PBEsol ΔSCF on r2SCAN+rVV10 geometries predicts that a C atom (in a molecule with no bond to the surface; bonded to 3 H and C) of intact adsorbed EtI on OH-terminated amorphous SiO₂ (4.1 OH nm⁻²) (0.69 nm⁻² coverage) (remark: not checked against measurements; one small patch, and a learned potential made the glass; the surface is metastable, as it has a lower form) has a core-level C 1s binding-energy shift (relative to C bonded to 3 H and C in gaseous EtI) of -0.93 eV.
r2SCAN ΔSCF on r2SCAN+rVV10 geometries predicts that a C atom (in C8H25N4Sn; bonded to 3 H and N; one of 8 alike) of reacted Sn(NMe2)4 (turned into C8H25N4Sn (with H from the slab, on Hf and O)) on hydroxylated monoclinic HfO₂(1̄11) surface (2.3 terminal OH/nm², 2.3 bridging OH/nm²) (0.76 nm⁻² coverage) (remark: not checked against measurements; other products may be lower) has a ΔEB(C 1s) vs. gas-phase Sn[N(CH3)2]4 (C bonded to 3 H and N) of -0.41 eV, a ΔBE_initial(C 1s) vs. C bonded to 3 H and N in Sn(NMe2)4(g) of 0.80 eV and a final-state (screening) part of the C 1s shift (relative to C bonded to 3 H and N in gaseous Sn(NMe2)4) of -1.21 eV.
r2SCAN ΔSCF on r2SCAN+rVV10 geometries predicts that a C atom (in C9H9O3Ru; bonded to 2 H, C and Ru; C-C 1.43 Å, C-Ru 2.23 Å) of the adsorbed product of the step Ru(dmbd)(CO)3 → C9H9O3Ru* + H* (Ru(dmbd)(CO)3 dissociates at a C-H bond of one of the diene's methyls; dmbd = 2,3-dimethylbutadiene) on (2×2)-O/Ru(0001) (0.25 ML, hcp hollow) (0.99 nm⁻² coverage) (remark: not checked against measurements; the product may have lower forms) has a core-level C 1s binding-energy shift (relative to C bonded to 2 H, C and Ru in gaseous Ru(dmbd)(CO)3, after adding the adsorbate-free surface's work function) of -1.26 eV, an initial-state part of the C 1s shift (relative to C bonded to 2 H, C and Ru in gaseous Ru(dmbd)(CO)3, after adding the adsorbate-free surface's work function) of 1.00 eV and a final-state (screening) part of the C 1s shift (relative to C bonded to 2 H, C and Ru in gaseous Ru(dmbd)(CO)3, after adding the adsorbate-free surface's work function) of -2.26 eV.
PBEsol ΔSCF on r2SCAN+rVV10 geometries gives a C atom (in C2H5Al; bonded to 3 H and C) of the adsorbed product of the step O-H* + O-AlEt2* → (O)2AlEt* + C2H6 (earlier: AlEt3 monomer binds at O-H and loses Et as C2H6) on hydroxylated α-Al₂O₃(0001) (15.3 bridging OH/nm²) (0.73 nm⁻² coverage) (remark: not checked against measurements; the product may have lower forms) a carbon 1s core-electron binding energy shift (ΔCEBE) relative to the C site bonded to 3 H and one C in gaseous Al(C2H5)3 of -1.09 eV.
RPBE ΔSCF on r2SCAN+rVV10 geometries gives a C atom (in C6H18HfN3; bonded to 3 H and N; C-N 1.47 Å; one of 5 alike) of the adsorbed product of the step Hf(NMe2)4 → Hf(NMe2)3* + NMe2* on clean (110) surface of molybdenum (0.89 nm⁻² coverage) (remark: not checked against measurements; the product may have lower forms) a vacuum-referenced C 1s binding-energy shift (work function of the adsorbate-free surface added) vs. C bonded to 3 H and N in gas-phase tetrakis(dimethylamino)hafnium of -0.90 eV.
PBEsol ΔSCF on r2SCAN+rVV10 geometries gives a C atom (bonded to 3 C and N) of intact adsorbed tBuNH2 on pristine p(2×2)-reconstructed Si(100) with buckled dimers (0.85 nm⁻² coverage) (remark: not checked against measurements) a core-level C 1s binding-energy shift (relative to C bonded to N and 3 C in gaseous tBuNH2) of 0.41 eV.